Computed values

When monoclinic Nb6C5 (No. 12) is calculated with r2SCAN, the magnetic moment is 0.00 μB per atom.

We ran r2SCAN on Nb2N3 (No. 15) and found that its magnetic moment is 0.00 μB per atom.

We ran vdW-DF3-opt2 on ZrBr (No. 166) and found that its magnetic moment is 0.00 μB per atom.

When YAg2 (No. 139) is calculated with r2SCAN, the magnetic moment is 0.00 μB per atom.

We ran r2SCAN+rVV10 on Rb3TaO4 (P213) and found that its magnetic moment is 0.00 μB per atom.

We ran r2SCAN+rVV10 on InGe2As3Te (Cm) and found that its magnetic moment is 0.00 μB per atom.

We ran r2SCAN+rVV10 on KNa7Be4I16 (Pm) and found that its magnetic moment is 0.00 μB per atom.

We ran r2SCAN on OsIrP (F-43m) and found that its magnetic moment is 0.00 μB per atom.

We ran r2SCAN+rVV10 on Ge4Te2IBr3 (R3m) and found that its magnetic moment is 0.00 μB per atom.

When chalcopyrite BeCN2 (No. 122) is calculated with r2SCAN, the magnetic moment is 0.00 μB per atom.

We ran r2SCAN+rVV10 on RaTeCl6 (No. 166) and found that its magnetic moment is 0.00 μB per atom.

We ran PBE on LiBeGe (No. 187) and found that its magnetic moment is 0.00 μB per atom.